## C in Fd-3m, Sn_{C}–Be_{C}, charge 0, atom: Sn with 6 C at 1.96 to 2.30 Å and 1 Be at 2.06 Å, part of the defect
HSE06 ΔSCF on r²SCAN geometries results
remark: such values missed their lab check, which had only other elements; one k-point can split like atoms by about 0.3 eV
core-level Sn 3d binding-energy shift (relative to Sn on C's site at charge 0): 0.34 eV

## CuAu-I ordered In0.5Ga0.5As in P-4m2, Sn_{In}–C_{As}, In and Ga in alternate (001) planes (the real alloy is mostly random), charge 0, atom: Sn with 1 C at 2.21 Å and 3 As at 2.65 to 2.67 Å, part of the defect
r²SCAN ΔSCF results
remark: such values missed their lab check, which had only other elements; one k-point can split like atoms by about 0.3 eV
core-level Sn 3d binding-energy shift (relative to Sn on In's site at charge +1): -0.26 eV
initial-state part of the Sn 3d shift (relative to Sn on In's site at charge +1): -0.32 eV
final-state (screening) part of the Sn 3d shift (relative to Sn on In's site at charge +1): 0.06 eV